First-principles data

Task: estimate the r2SCAN+rVV10 result for Ag2PbAuBr8 (space group No. 10).
Answer: ΔHf -0.41 eV/atom

Q: What does DFT-r2SCAN give for La2FeIr3As4 (space group P-4m2)?
A: The ΔHf is -0.84 eV/atom.